DFT results

We ran DD-PBE0 on HSE06 geometries on a titanium-for-aluminum substitution adjacent to a hafnium-for-aluminum substitution in wurtzite AlN (#186) (charge -1, spin 3/2, about C1 symmetry, nucleus: Al with 4 N at 1.82 to 1.91 Å, 3.12 Å from the atom with the most spin) (remark: the ground state is unsure; the isotropic part lacks core polarization) and found that its isotropic ²⁷Al HFCC is 12.2 MHz and its ²⁷Al dipolar hyperfine coupling b (A$_{∥}$ = a$_{iso}$ + 2b) is 0.72 MHz. We ran PBEsol on rescaled r²SCAN geometries on the bound C–vacancy pair, with the vacancy on the Ti site, in Ti$_{2}$AlN (#194) (C next to 3 Al and 3 Ti, including the vacancy's formation, C taken from diamond, removed Ti referred to the pure element) (remark: not checked against measurements; a site further from the vacancy may bind it more) and found that its solution energy without ZPE correction is 4.94 eV. When one impact of a neutral 75 eV Ar atom on bare (0001) face of Ru (incident along the normal, aimed at a point 0.1 Å from the middle of the widest gap between the top atoms, on a line that passes 1.46 Å from Ru at the top and 1.58 Å from Ru at the top, slab at 0 K, depths below the host's highest atom, negative above it) is calculated with r²SCAN molecular dynamics (remark: one trajectory, not a mean), the kinetic energy carried by the projectile 0.7 fs into the trajectory is 75.04 eV, the kinetic energy carried by the projectile 4.1 fs into the trajectory is 74.96 eV, the kinetic energy carried by the projectile 7.5 fs into the trajectory is 74.61 eV, the kinetic energy carried by the projectile 10.9 fs into the trajectory is 73.17 eV, the kinetic energy carried by the projectile 14.4 fs into the trajectory is 68.13 eV and the kinetic energy carried by the projectile 18.2 fs into the trajectory is 53.58 eV. We ran HSE06 on r²SCAN geometries on an H atom (neighbours In at 1.74 Å (which has 3 O), Zn at 1.98 Å (4 O), In at 2.34 Å (5 O); nearest O at 2.44 and 2.46 Å) at an O vacancy with one H 2.4 Å away (charge -1; as H on metal; the missing O was bonded to 2 In, 1 Ga and 1 Zn; the metals nearest to the vacant site are In at 1.5 Å, In at 1.8 Å, Zn at 2.6 Å, Ga at 2.9 Å and Zn at 3.7 Å) in amorphous In-Ga-Zn oxide (In:Ga:Zn = 5:1:3) (remark: such values missed their lab check, which had only other elements; a learned potential made the glass; it may ionize in a larger cell; metals trap two of the electrons, and in HSE06 such forms are almost never as stable as charge +1) and found that its C_Q (e²qQ/h) of ²H is 0.063 MHz and its EFG asymmetry parameter η is 0.47. We ran HSE06 hybrid DFT on (Zn, Ge)-codoped w-GaN with Zn on 25% and Ge on 25% of cation sites (stress-free, one quasi-random Ga24Zn12Ge12N48 cell) (remark: the same calculation in r2SCAN+rVV10 missed its lab check) and found that its ε$_{∞}$,⊥ is 5.27 and its high-frequency dielectric constant parallel to the c axis is 5.42. When a scandium-for-gallium substitution adjacent to a manganese-for-gallium substitution in wurtzite GaN (#186) (charge +1, spin 3/2, about Cs symmetry, nucleus: Ga with 4 N at 1.93 to 2.01 Å, 3.2 Å from the atom with the most spin, mean of 2 alike) is calculated with DD-PBE0 on HSE06 geometries (remark: the isotropic part lacks core polarization), the isotropic hyperfine parameter a(⁶⁹Ga) is 19.7 MHz and the dipolar hyperfine coupling T(⁶⁹Ga) (A∥ = A$_{iso}$ + 2T) is 1.01 MHz. When vacancy-mediated migration of antimony in V$_{2}$N (#162) (on V's site, paired with a vacancy of V) is calculated with PBEsol on r²SCAN geometries (remark: not checked against measurements; activation energies built on it missed their lab check), the activation energy for migration in the [001] direction is 4.27 eV, the upper bound on the 3D migration barrier is 4.33 eV and the E$_{saddle}$,max (solute hops) − E$_{min}$ (solute–vacancy pair) is 4.27 eV. When the ligand transfer F* + WCl6 → Cl* + WFCl5, which hands Cl to a top Zn atom (originally bonded to 4 F and 1 O) on fluorinated hexagonal wurtzite (P6_3mc) ZnO(10$\bar{1}$0) with 11.9 F/nm² (1.34 nm² cell) is calculated with RPBE//r²SCAN+rVV10 (remark: not checked against measurements; the surface is metastable, as it has a lower form), the binding energy of the reactant on the surface before reaction (negative if bound) is 0.59 eV, the reaction energy from the separated reactants to the separated products is -0.67 eV, the reaction energy from the separated reactants to the adsorbed products, before desorption is 0.91 eV and the E$_{des}$ of the gaseous product is -1.58 eV.